First-principles data

* Au₂Br₃Cl₂Cs₃ (space group I4/mmm, No. 139): r²SCAN mean electron effective mass 0.37 electron masses
* calcium magnesium silicide (space group F4̄3m, No. 216): PBEsol+D3 mean electron effective mass 0.33 electron masses
* C₃Si₂Ti (space group P3m1, No. 156): MS0 (remark: doubtful) mean electron effective mass 0.82 electron masses
* AsBi₂PRb₄Sr₄ (space group I4mm, No. 107): HSEsol mean electron effective mass 0.20 electron masses
* Ge₂Pt₃SnTi₃ (space group I4̄m2, No. 119): r²SCAN (remark: doubtful) mean electron effective mass 0.62 electron masses
* BaSrSeSO8 (space group P3m1): PBEsol mean electron effective mass 0.72 electron masses
* Cu2ZnSiO4 (space group C2/m): LDA mean electron effective mass 0.54 electron masses
* AsI₅Rb₂ (space group I4mm, No. 107): r²SCAN mean electron effective mass 0.56 electron masses
* ZrGeC2 (space group P3m1): HSE06 (remark: doubtful) mean electron effective mass 0.30 electron masses
* MgCd2Zn3S6 (space group P3m1): HSE06 mean electron effective mass 0.20 electron masses
* Mg₂O₇Ta₂ (space group C2/m, No. 12): HSE06 mean electron effective mass 1.83 electron masses
* CdMgTe₄Zn₂ (space group R3m, No. 160): r²SCAN mean electron effective mass 0.13 electron masses
* GaH₂K (space group Cmcm, No. 63): rSCAN mean electron effective mass 0.14 electron masses
* AgAuCuPSe₄ (space group I4̄, No. 82): HSE06 mean electron effective mass 0.10 electron masses
* Br₂Cd₃ClP (space group Pm, No. 6): PBEsol mean electron effective mass 0.19 electron masses
* Li2AgPO4 (space group I-42m): PBEsol+D3(BJ) mean electron effective mass 0.45 electron masses
* As₂GeMg₂P₂Pb (space group C2, No. 5): PBEsol mean electron effective mass 0.07 electron masses
* Ba₂H₈PdPt (space group C2/m, No. 12): HSE12+SOC mean electron effective mass 0.36 electron masses
* Mg₇Se₆Te (space group R3m, No. 160): r²SCAN mean electron effective mass 0.22 electron masses
* Ga₂MgN₄Sn (space group I4̄2m, No. 121): HSE06 mean electron effective mass 0.18 electron masses
* F₃Li₃O₃W (space group R3, No. 146): PBEsol (remark: doubtful) mean electron effective mass 5.12 electron masses
* AgCuS₄TiZn (space group I4̄, No. 82): rSCAN mean electron effective mass 1.36 electron masses
* Cd₂HgS₄Zn (space group Pmm2, No. 25): PBEsol+D3(BJ)+U mean electron effective mass 0.10 electron masses
* As₄CdSi₂Zn (space group I4̄, No. 82): PBEsol+D3 mean electron effective mass 0.08 electron masses